compound  space group  system  theory  remark  result
Sr5SeS4  C2/m  S on Se's site, in the growth that favours it most  r2SCAN+rVV10 with HSE06 band edges  -  defect formation energy at mid-gap -0.03 eV
ZrBaF6  Cmme, #67  O-for-F substitution, Wyck. pos. 8m, x/a = 0, y/b = 0.07, z/c = 0.16  r2SCAN with HSE06 band edges  further charges may be stable  PL FWHM (300 K, electron capture, initial charge 0) 0.92 eV